According to r²SCAN+rVV10, tetragonal (P42/nmc) HfO2:Cd with Cd at a cation-site fraction of 9.38% and compensating V_O at an O-site fraction of 4.69% (fully relaxed Hf29Cd3O61 supercell, one special quasi-random structure) (remark: the tetragonal cell is distorted, and is tetragonal only on average) has a density of 10.147 g/cm³ and an effective polar phonon frequency of 236 cm-1.
At the r²SCAN+rVV10 level, polar α-In2Se3-type monolayer In2S3 covered with a monolayer of HfSe2 (1×1 on 1×1 unit cells, mismatch taken up by the polar layer, its dipole directed away from HfSe2, which is on the side with sixfold coordination) (remark: not checked against measurements) shows a calculated band gap of 0.5 eV.
At the r²SCAN-D4//ωB97X-D3(BJ) level, gaseous Ge(NH2)4 (name: tetraaminogermane) (remark: not checked against measurements) shows a vertical ionization energy of 8.42 eV and an adiabatic ionization energy of 8.19 eV.
At the ωB97M-V//r²SCAN+rVV10 level, the etch step CH3Cl(g) → CH3 (on 1 O) + Cl (on 1 Zr) (CH3Cl breaking its C-Cl bond) on bare monoclinic ZrO2(-111) (1.33 nm² cell) (remark: not checked against measurements) shows an adsorption energy before reaction (negative if bound) of -0.79 eV and a reaction energy (from the separated reactants to the product) of -1.58 eV.